## BaSnAs2 (space group C2/c), start: r²SCAN
G0W0@r²SCAN results
smallest vertical quasi-particle gap at the G₀W₀ level with an r²SCAN reference: 1.43 eV
r2SCAN-based G0W0 direct–fundamental gap difference: 0.00 eV

## (0 0 1) FeReV6 surface (space group I4/mmm, tetragonal)
r²SCAN results
specific surface energy: 2.87 J/m^2

## GaGe2Si15Te2 (space group Cmc2_1, orthorhombic)
r²SCAN+D4 results
mean atomic volume: 22.2 Å³ per atom

## ZnFe2Se4O16 (space group P-1, triclinic)
r²SCAN+U results
calculated density: 3.29 g/cm^3
formation energy ΔE_cp relative to the most competing phases: 32 meV/atom